PET-OMAD-S (machine-learned potential) gives PbSnSe2 (No. 166) a V/N of 27.4 Å3/atom.
HSE gives rock-salt PbSe (No. 225) a theoretical minimum vertical band gap of 0.734 eV. In the lab, it shows a smallest direct gap of 0.29 eV (rocksalt, 300 K).
mBJ gives CsZnCl3 (No. 221) a CBM effective mass of 0.34 m_0.
GGA-PBEsol predicts that ZrTi3N4 (No. 65) has a λe-ph of 0.720 and an electronic mean free path at T = 300 K of 3.993 nm.